DFT results

When La2NiMnO6 (space group P21/c) is calculated with r2SCAN+U, the shear modulus is 82 GPa and the Young's modulus is 211 GPa.
We ran r2SCAN meta-GGA on a (20-21) slab of hexagonal Hf₅Al₃N (space group P6₃/mcm) and found that its surface energy is 2.17 J/m2.